Simulation summary

- isolated Cu adatom on a monolayer of Pd grown pseudomorphically on Cu(100): transition-state theory on r2SCAN+rVV10 (remark: not checked against measurements; a lower route may have been missed; the adatom is partly embedded, or the surface buckles under it; the added element's arrangement is assumed) rate per path of hopping in the easiest direction (25 °C) 2000 s⁻¹, rate per path of hopping in the easiest direction (100 °C) 140000 s⁻¹, rate per path of hopping in the easiest direction (250 °C) 1.9e+07 s⁻¹, rate per path of hopping in the easiest direction (400 °C) 2.9e+08 s⁻¹
- W monomer on a monolayer of Ag strained pseudomorphically to Ru(0001): transition-state theory on RPBE with r2SCAN+rVV10's prefactor (remark: not checked against measurements; the adatom is metastable, as it's lower once it enters or rearranges the surface; the added element's arrangement is assumed; only a scale, as the barrier is under 3 kT) rate per path of hopping in the easiest direction (25 °C) 4.9e+11 s⁻¹, rate per path of hopping in the easiest direction (100 °C) 5.7e+11 s⁻¹, rate per path of hopping in the easiest direction (250 °C) 6.7e+11 s⁻¹, rate per path of hopping in the easiest direction (400 °C) 7.4e+11 s⁻¹